Computed values

- Os2O2Br3Cl (space group C2): rev-vdW-DF2 mixing energy relative to OsOCl2 and OsOBr2 in the Immm structure 2.260 meV atom⁻¹
- Zn5AlSeTe5 (space group Aem2), mid pair: GGA-PBEsol calculated max. energy gap near E_F 0.790 eV, calculated E_gap (HOMO-LUMO) 0.000 eV